First-principles data

W3Ge2Si4 (C2/m), (001) surface, 18.0 Å film / MACE-MPA-0 (machine-learned potential) / specific surface energy: 2.53 J m-2
(1 1 0)-oriented AgSe surface (F4̄3m), 14.8 Å film / r²SCAN+D3(BJ) / specific surface energy: 0.46 J m-2
MnCoNi2 (Pmmm), (110) surface, 8.3 Å film / PW91 (remark: doubtful: it includes the strain energy of another functional's geometry) / specific surface energy: 2.24 J m-2
(1 0 0)-oriented CoP₂ surface (P2₁/c), 10.1 Å film / PBE / specific surface energy: 1.16 J m-2
(1 0 0)-oriented CCo₂ surface (Pnnm), 8.6 Å film / r2SCAN (remark: doubtful: it includes the strain energy of another functional's geometry) / specific surface energy: 2.25 J m-2
(1 1 0)-oriented chalcopyrite CuInS₂ surface, 3.9 Å film / MACE-MPA-0+D3(BJ) (machine-learned potential) / specific surface energy: 0.59 J m-2
akimotoite (MgO₃Si) (R3̄), (112̄0) surface, 9.4 Å film / r2SCAN / specific surface energy: 1.57 J m-2
(112̄0)-oriented Al₃As₅Ga₂ surface (R3m), 6.1 Å film / PET-MAD-S 1.6 (machine-learned potential) / specific surface energy: 0.82 J m-2
(101̄0)-oriented CrPdSb₂ surface (P3̄m1), 14.1 Å film / PBEsol / specific surface energy: 0.90 J m-2
(1 1 0)-oriented Ge₂W surface (I4/mmm), 11.7 Å film / PBE (remark: doubtful: it includes the strain energy of another functional's geometry) / specific surface energy: 1.64 J m-2
(0 1 0)-oriented Li₂N₄SbTa surface (C2/m), 6.1 Å film / PBE / specific surface energy: 1.49 J m-2
(112̄0)-oriented CNb₂ surface (P3̄m1), 6.3 Å film / PBE / specific surface energy: 3.04 J m-2